DFT results

amorphous gallium zinc oxide with an atomic Ga:Zn ratio of 1:2, Zn atom (bonded to 5 O; 4.00 Å from the defect) at interstitial H (charge -1; as H on metal; nearest metals Zn at 1.6 Å, Zn at 1.6 Å, Ga at 3.0 Å, Zn at 3.5 Å and Zn at 3.6 Å) by r2SCAN meta-GGA (remark: such values missed their lab check; a learned potential made the glass; usually not the lowest form at this charge; includes a lasting rearrangement of the glass) -> ⁶⁷Zn C_Q 18.3 MHz, EFG asymmetry parameter η 0.64